Calculated properties

| Compound | Theory | Remark | Reaction energy (each species adsorbed separately) [eV] |
|---|---|---|---|
| the reaction CH3C(CH2)(CH3)N* → CH3C(CH2)CH3* + N* on Mo(111) | rev-vdW-DF2 | not checked against measurements | -0.60 |